DFT results

Within r²SCAN, Ca2MgPd4P3 [P-4m2] is found to have a C11 of 146 GPa, a C12 of 72.3 GPa, a C13 of 91.1 GPa, a C33 of 153 GPa, a C44 of 36.0 GPa and a C66 of 40.8 GPa.
LiHgPO₄ [P-42₁m] was studied in HSE06, where its theoretical energy band gap equals 3.64 eV.
ZnRuO4 [P2/c] was studied in r²SCAN, where its Weiss temperature equals -199 K.
Within r²SCAN, Mg₃Cu₂Al₇ [R-3m] is found to have an ε2^inter(0.5 eV) of 124, an ε2^inter(0.75 eV) of 80, an ε2^inter(1 eV) of 60, an ε2^inter(1.25 eV) of 61, an ε2^inter(1.5 eV) of 54 and an ε2^inter(2 eV) of 32.
Sc₅TiN₆ [C2/m] was studied in r²SCAN, where its unscreened Drude ħω_p equals 3.97 eV, its unscreened plasma energy (minimum over polarisation directions) equals 3.82 eV, its energy of the lowest plasmon mode equals 1.40 eV, its extent of the optically clear region above the plasmon energy equals 0.78 eV, its opaque-surface solar absorptance α_sol equals 61 % and its daylight transmission at 10 nm thickness equals 70 %.
Within r2SCAN+rVV10, C₂₄H₂₀N₆O₂ [P-1] is found to have an average Bader charge of C of 0.31 e, an average Bader charge of H of 0.14 e, an average Bader charge of O of -1.23 e and an average Bader charge of N of -1.31 e.
La₃Al₂Ge₂ [C2/m] was studied in r²SCAN, where its ε2^inter(3 eV) equals 14 and its ε2^inter(5 eV) equals 8.4.
Ce₂O(AsO₄)₂ [Cmce] was studied in HSE06, where its theoretical Eg^dir equals 3.81 eV and its theoretical SOC-corrected band gap equals 3.72 eV.